First-principles data

ωB97M-V without VV10//ωB97X-D3(BJ) predicts that gaseous GeCl (name: chlorogermylidyne radical) (remark: not checked against measurements) has a mean static electronic polarisability of 7.53 Å³. DFT-PBEsol predicts that the asymmetric 46.8° grain boundary (1 -12 8)/(14 -3 2) (Σ19) in L12 Al3Sc (remark: not checked against measurements) has a grain boundary energy of 1 J m⁻². rev-vdW-DF2//r2SCAN+rVV10 predicts that the reaction MoCl5 → MoCl5* (between the inhibitors) at a full inhibitor layer of butanal (bound by butanal → C4H7O* + ½ H2; 5.9 per nm²) on bare Mo(110) slab (1.54 nm² surface unit cell) (remark: not checked against measurements; the inhibitors move aside, over an unknown barrier; the top may be a constrained point on the way into the layer) has a transition-state energy relative to the separated reactants of -0.11 eV. ωB97M-V//ωB97X-D3(BJ) predicts that the gas-phase protolysis Rh(CH2CHCH2)3 + CH3OH → Rh(CH2CHCH2)2(CH3O) + CH3CHCH2 (remark: this method missed its lab check on activation energies; the saddle lies below the separated products) has an activation enthalpy ΔH‡ at 298 K for the singlet pathway from isolated reactants of 51.7 kJ/mol. LAK on r2SCAN geometries predicts that an O atom (neighbours Ga at 1.90 Å (which has 4 O), In at 2.27 Å (6 O), In at 2.37 Å (4 O), In at 2.40 Å (5 O); 3.03 Å from the defect) at an O vacancy (charge +1; the missing O was bonded to 3 In and 1 Ga; nearest metals In at 1.9 Å, Ga at 2.0 Å, In at 2.7 Å, In at 2.7 Å and In at 3.6 Å) in amorphous phase of In-Ga-Zn-O with 3:1:1 cation stoichiometry (remark: a learned potential made the glass; this form is never the stable one in HSE06) has a local s spin magnetization inside the PAW sphere of 0.006 electrons and an atomic p spin population (PAW sphere) of 0.060 electrons. ωB97M-V//ωB97X-D3(BJ) gives gaseous GaH(NH2)2 (name: diamidohydridogallium) (remark: not checked against measurements) a first adiabatic ionization energy of 8.92 eV. rev-vdW-DF2 with spin-orbit coupling predicts that a stack of α-In2Se3-type Ga2Se3 (fourfold side down), α-In2Se3-type Ga2Se3 (fourfold side up) and α-In2Se3-type Ga2Se3 (fourfold side down) (bottom to top) in AbBcA BaCcB CaAbC stacking (stacking listed bottom to top, anions in uppercase) (remark: not checked against measurements) has a fraction of the CBM probability density in layer 2 from the bottom of 43 % and a fraction of the CBM probability density in layer 3 from the bottom of 36 %. r2SCAN+rVV10 predicts that the reaction O-H* + Ru(EtCp)2 → O-Ru(EtCp)* + EtCpH (Ru(EtCp)2 = bis(ethylcyclopentadienyl)ruthenium) at a full inhibitor layer of 1,2,4-triazole (bound by triazole + OH* → C2H2N3* + H2O; 3.4 per nm²), less one molecule per cell, on amorphous SiO2 with 4.1 OH per nm² (1.45 nm² cell) (remark: one patch of a glass that a learned potential made; the slab has a lower form) has a d(H–C) of the reacting pair at the TS of 1.38 Å, a d(Ru–O) of the reacting pair at the TS of 2.22 Å, a d(O–H) of the reacting pair at the TS of 1.21 Å, a reacting ruthenium–carbon distance at the transition state, shortest of 5 of 2.21 Å and a r_TS(Ru–C), longest of 5 reacting contacts of 3.00 Å.